Calculated properties

Within r²SCAN on a learned potential's paths, V_Ni migration in YMgNi2 [Amm2] (path: the easiest) is found to have a migration barrier of 0.31 eV. Within r²SCAN, silver interstitial migration in β-gallia (singly positive) (remark: this method missed its lab check) is found to have a migration barrier (along [0 1 0]) of 0.10 eV. Within HSE06, helium interstitial migration in wurtzite beryllia (net charge 0) is found to have a migration barrier (along [0 0 1]) of 1.82 eV. Within r²SCAN, zinc interstitial migration in tetragonal zirconium oxide (net charge 0) (remark: The r2SCAN search in the smaller supercell gave a path whose top lies 0.3 eV above this path's highest saddle in that same cell; With this defect the whole of the smaller supercell can distort from the tetragonal structure, and fall in r2SCAN by 1.5 eV; The lowest form's or the saddle's largest moves, in the smaller cell and then in HSE06, add up to over 0.8 Å, so HSE06's value is less sure) is found to have a migration barrier (within the (0 0 1) plane) of 1.46 eV and a upper bound on the migration barrier (in all three dimensions) of 1.73 eV. Within RPA+ on HSE06's orbitals, lithium interstitial migration in α-quartz silicon dioxide (singly positive) (remark: this method missed its lab check) is found to have a migration barrier (along [0 0 1]) of 0.15 eV. Within r²SCAN, Cr migration by the interstitial mechanism in BN [F-43m] (zinc-blende, charge 0) (remark: At the highest saddle the closed shell isn't the lowest electronic state) is found to have a migration barrier (in all three dimensions) of 4.39 eV. Within r²SCAN, lithium interstitial migration in orthorhombic disilicon dinitride oxide (singly positive) is found to have a migration barrier (along [0 0 1]) of 0.15 eV and a upper bound on the migration barrier (within the (1 0 0) plane) of 2.26 eV. Phosphorus interstitial migration in polar orthorhombic hafnium dioxide (net charge +5) was studied in r²SCAN (remark: this method missed its lab check), where its migration barrier (along [0 0 1]) equals 1.44 eV. Nickel interstitial migration in zircon-type ZrSiO4 (net charge 0) was studied in r²SCAN (remark: this method missed its lab check), where its migration barrier (along [0 0 1]) equals 0.04 eV. Within RPA+ on r²SCAN's orbitals, cobalt interstitial migration in Si (elemental silicon) (singly positive, unpaired electrons: 2) is found to have a migration barrier (in all three dimensions) of 0.63 eV. Vanadium interstitial migration in diamond-cubic carbon (net charge 0, unpaired electrons: 1) was studied in r²SCAN, where its migration barrier (in all three dimensions) equals 2.11 eV. Within CCSD(T) embedded in RPA+, vacancy-assisted diffusion of substitutional fluorine on oxygen sites in zircon-type hafnium orthosilicate (singly positive) (remark: In earlier runs, with structures that HSE06 relaxed itself, its barrier was 4.30 eV, so r2SCAN's may not suit this or the later methods; this method missed its lab check) is found to have a migration barrier (in all three dimensions) of 4.42 eV. Mo migration by the interstitial mechanism in LiTaO3 [R3c] (rhombohedral, charge +2, unpaired electrons: 2) was studied in r²SCAN, where its migration barrier (in all three dimensions) equals 2.52 eV. Al migration by the interstitial mechanism in ZnS (zinc-blende, charge +3) was studied in r²SCAN (remark: In r2SCAN a form with the displaced host atom further from the guest, or the host further rearranged, lies up to 0.3 eV below the lowest compact form; this method missed its lab check), where its migration barrier (in all three dimensions) equals 1.69 eV. Within r²SCAN, vacancy-assisted diffusion of substitutional tungsten on platinum sites in Pt (platinum) is found to have a migration barrier (in all three dimensions) of 2.87 eV, a top of the highest hop in which the guest moves of 2.87 eV, an activation energy of diffusion of 3.34 eV, a vacancy formation energy of 0.58 eV and a solute-vacancy binding energy (positive if they attract) of 0.10 eV. Within HSE06, aluminum interstitial migration in ZnTe (zinc telluride) (singly positive) (remark: this method missed its lab check) is found to have a migration barrier (in all three dimensions) of 1.02 eV. Within RPA+ on HSE06's orbitals, cobalt interstitial migration in bixbyite yttrium(III) oxide (singly positive, unpaired electrons: 2) (remark: this method missed its lab check) is found to have a migration barrier (in all three dimensions) of 1.11 eV. Within r²SCAN on a learned potential's paths, V_O migration in Ba2HfO4 [Pbam] (ion charge: -2, path: the easiest) is found to have a migration barrier of 0.33 eV. Within RPA+ on HSE06's orbitals, S migration by the interstitial mechanism in GaAs (zinc-blende, charge 0) is found to have a migration barrier (in all three dimensions) of 0.85 eV. Vacancy-assisted diffusion of substitutional titanium on molybdenum sites in Mo (molybdenum) was studied in r²SCAN, where its migration barrier (in all three dimensions) equals 1.52 eV, its top of the highest hop in which the guest moves equals 1.25 eV, its activation energy of diffusion equals 4.66 eV, its vacancy formation energy equals 3.07 eV and its solute-vacancy binding energy (positive if they attract) equals -0.07 eV. As measured, Mo (phase not stated) has an activation energy of diffusion of 2.127 eV (for Ti, 1373 to 1673 K). Phosphorus interstitial migration in 4H-carborundum (triply positive) was studied in RPA+ on HSE06's orbitals (remark: this method missed its lab check), where its migration barrier (within the (0 0 1) plane) equals 1.48 eV. Ti migration by the vacancy mechanism in SrTiO3 (tetragonal, charge -4) was studied in RPA+ on r²SCAN's orbitals (remark: The elastic band doubled back on itself, so its highest point may not be the hop's lowest saddle; not checked against measurements), where its migration barrier (one hop, over the second shortest distance, 3.91 Å) equals 5.29 eV. Iron interstitial migration in AlN (aluminium nitride) (net charge 0, unpaired electrons: 2) was studied in r²SCAN (remark: 2 of the search's elastic bands or relaxations gave no result, which could hide a lower path), where its migration barrier (within the (0 0 1) plane) equals 1.08 eV and its upper bound on the migration barrier (in all three dimensions) equals 2.14 eV. Within r²SCAN, nickel interstitial migration in CdTe (cadmium(II) telluride) (singly positive, unpaired electrons: 1) (remark: The search reached its limit of time before it had tried every likely hop, so a lower path is likelier than usual) is found to have a migration barrier (in all three dimensions) of 0.33 eV. Within r²SCAN, manganese interstitial migration in rutile titania (triply positive, unpaired electrons: 4) is found to have a migration barrier (along [0 0 1]) of 0.57 eV and a upper bound on the migration barrier (in all three dimensions) of 1.10 eV. Within HSE06, tin interstitial migration in GaN (gallium(III) nitride) (net charge +4) (remark: In r2SCAN a form with the displaced host atom further from the guest, or the host further rearranged, lies up to 0.5 eV below the lowest compact form; this method missed its lab check) is found to have a migration barrier (within the (0 0 1) plane) of 2.07 eV. Germanium interstitial migration in rhombohedral lanthanum aluminum oxide (net charge +4) was studied in r²SCAN, where its migration barrier (along [1 2 -1]) equals 1.35 eV and its upper bound on the migration barrier (in all three dimensions) equals 1.39 eV. Within r²SCAN on a learned potential's paths, V_Sr migration in SrSi2O5 [Cmce] (ion charge: 2, path: the easiest) is found to have a migration barrier of 2.69 eV. Within HSE06, nickel interstitial migration in bixbyite indium sesquioxide (doubly positive, unpaired electrons: 2) (remark: this method missed its lab check) is found to have a migration barrier (in all three dimensions) of 1.24 eV. Iron interstitial migration in bulk 2H-tungsten disulphide (singly positive, unpaired electrons: 3) was studied in r²SCAN, where its migration barrier (within the (0 0 1) plane) equals 0.49 eV. Boron interstitial migration in ZnSe (zinc(II) selenide) (triply positive) was studied in r²SCAN, where its migration barrier (in all three dimensions) equals 1.06 eV. Within HSE06, oxygen interstitial migration in GaP (gallium(III) phosphide) (net charge 0) is found to have a migration barrier (in all three dimensions) of 2.51 eV.